Simulation summary

ordered Ga0.5Al0.5Sb (Cm, monoclinic) was studied in PET-MAD-S 1.6 (machine-learned potential), where its lowest optical phonon at the zone centre (negative if imaginary) equals 48.33 cm⁻¹.

Within DFT (PBE), CuPt-ordered In0.5Ga0.5Sb (R3m, rhombohedral) (under biaxial strain of -2.25% in the (0001) plane) is found to have a lowest optical phonon at the zone centre (negative if imaginary) of 33.70 cm⁻¹.

Within MACE-MPA-0 (machine-learned potential), wurtzite ZnO (P63mc) (-1.6% uniaxial strain along [1-100]) is found to have a lowest optical phonon at the zone centre (negative if imaginary) of 92.06 cm⁻¹.

chalcopyrite AgInSe2 (under biaxial strain of -1% in the (001) plane) was studied in PET-OMat-S (machine-learned potential), where its lowest optical phonon at the zone centre (negative if imaginary) equals 26.91 cm⁻¹.

WNbS3Se (P3m1) was studied in GFN1-xTB (tight binding), where its lowest optical phonon at the zone centre (negative if imaginary) equals 15.53 cm⁻¹.

rutile SnO2 (-1.5% [001] uniaxial strain) was studied in MACE-MPA-0 (machine-learned potential), where its lowest optical phonon at the zone centre (negative if imaginary) equals 110.2 cm⁻¹.

Within DFT (PBEsol), BiSbO4 (Cmmm) (+1.6% biaxial strain in the (001) plane, other dimensions held) is found to have a lowest optical phonon at the zone centre (negative if imaginary) of 89.61 cm⁻¹, a mean electronic relative permittivity of 6.571 and a long-wavelength refractive index (mean over directions) of 2.563.

Within SevenNet-l3i5 (machine-learned potential), wurtzite InAs ((11-20) plane strained biaxially by +2.4%, remaining dimensions unchanged) is found to have a lowest optical phonon at the zone centre (negative if imaginary) of 50.28 cm⁻¹.

beta-CuCl (under biaxial strain of +1% in the (0001) plane) was studied in revPBE, where its lowest optical phonon at the zone centre (negative if imaginary) equals 41.20 cm⁻¹.

Within DFT (PBE), NaGa4 (I4/mmm, tetragonal) (under biaxial strain of -1.2% in the (001) plane) is found to have a lowest optical phonon at the zone centre (negative if imaginary) of 64.89 cm⁻¹.

NaAgTa2O6 (R3, rhombohedral) was studied in MACE-MPA-0 (machine-learned potential), where its lowest optical phonon at the zone centre (negative if imaginary) equals 42.02 cm⁻¹.

orthorhombic MgSiN2 (+1.2% [010] uniaxial strain) was studied in PET-OMat-S (machine-learned potential), where its lowest optical phonon at the zone centre (negative if imaginary) equals 216.2 cm⁻¹.

Within MACE-MPA-0 (machine-learned potential), CuAu-ordered GaSb0.5As0.5 (P-4m2, tetragonal) ((110) plane strained biaxially by +1.6%, remaining dimensions unchanged) is found to have a lowest optical phonon at the zone centre (negative if imaginary) of 66.83 cm⁻¹.

Within SevenNet-0 (machine-learned potential), FeCoC2 (Pmc21, orthorhombic) (remark: doubtful: it relaxed to a cell whose proportions differ from the given one's by over 8%) is found to have a lowest optical phonon at the zone centre (negative if imaginary) of -110.7 cm⁻¹.

rhombohedral GaF3 (lattice fixed to that of AlF3) was studied in DFT (PBE), where its lowest optical phonon at the zone centre (negative if imaginary) equals 149.8 cm⁻¹, its mean electronic relative permittivity equals 2.370, its long-wavelength refractive index (mean over directions) equals 1.539 and its birefringence (extraordinary less ordinary index) equals -0.008. As measured, unstrained GaF3 (R-3c) has a refractive index of 1.457 (at 589 nm).

LiAsO2 (R-3m) was studied in DFT (PBE), where its lowest optical phonon at the zone centre (negative if imaginary) equals -228.9 cm⁻¹.

ordered ZnS0.5Se0.5 (P-4m2, tetragonal) (pressure: 3 GPa) was studied in DFT (PBE), where its lowest optical phonon at the zone centre (negative if imaginary) equals 65.21 cm⁻¹ and its mean electronic relative permittivity equals 6.535.

Within GFN1-xTB (tight binding), ordered Sn0.125Si0.875 (R3, rhombohedral) (pressure: 1.5 GPa) is found to have a lowest optical phonon at the zone centre (negative if imaginary) of 63.68 cm⁻¹.

SnCd2SeTe2 (Imm2, orthorhombic) was studied in SevenNet-0 (machine-learned potential), where its lowest optical phonon at the zone centre (negative if imaginary) equals 14.69 cm⁻¹.

Within PET-OMat-S (machine-learned potential), Pb3Ge13 (P3m1, trigonal) is found to have a lowest optical phonon at the zone centre (negative if imaginary) of 20.30 cm⁻¹.

ZrAu2 (I4/mmm, tetragonal) was studied in DFT (PBEsol), where its lowest optical phonon at the zone centre (negative if imaginary) equals 106.2 cm⁻¹.

Within r2SCAN meta-GGA, ordered Ta0.5Nb0.5P (Imm2, orthorhombic) is found to have a lowest optical phonon at the zone centre (negative if imaginary) of 161.0 cm⁻¹.

Within DFT (PBEsol), Ir2TlSn2 (P-3m1) is found to have a lowest optical phonon at the zone centre (negative if imaginary) of 64.62 cm⁻¹.

Within DFT (PBE), EuPd2As2 (P4/mmm, tetragonal) is found to have a lowest optical phonon at the zone centre (negative if imaginary) of 71.47 cm⁻¹.

Within PET-OMat-S (machine-learned potential), CsZnBr3 (P63/mmc, hexagonal) is found to have a lowest optical phonon at the zone centre (negative if imaginary) of 25.01 cm⁻¹.

Within PET-MAD-S 1.6 (machine-learned potential), InAlAsBi (Pmm2, orthorhombic) (lattice fixed to that of InAlAsSb) is found to have a lowest optical phonon at the zone centre (negative if imaginary) of 46.58 cm⁻¹.

Within DFT (PBEsol), Mg3As2 (Pn-3m, cubic) is found to have a lowest optical phonon at the zone centre (negative if imaginary) of -48.38 cm⁻¹ and a birefringence (extraordinary less ordinary index) of 0.000.

Within PET-OMAD-S+D3(BJ) (machine-learned potential), TiAsCl (P3m1, trigonal) (under biaxial strain of -1% in the (0001) plane) is found to have a lowest optical phonon at the zone centre (negative if imaginary) of 153.5 cm⁻¹.

Cu2AgIn (F-43m, cubic) was studied in PET-OMat-S (machine-learned potential), where its lowest optical phonon at the zone centre (negative if imaginary) equals 104.1 cm⁻¹.

Within r²SCAN+rVV10, ZrSe2 (P-3m1) is found to have a lowest optical phonon at the zone centre (negative if imaginary) of 115.9 cm⁻¹.

Within SevenNet-l3i5 (machine-learned potential), PdRu2Si3 (P4mm, tetragonal) is found to have a lowest optical phonon at the zone centre (negative if imaginary) of 51.70 cm⁻¹.

Within DFT (PBE), half-Heusler ScAuSn (F-43m) (+3% uniaxial strain along [001]) is found to have a lowest optical phonon at the zone centre (negative if imaginary) of 139.7 cm⁻¹.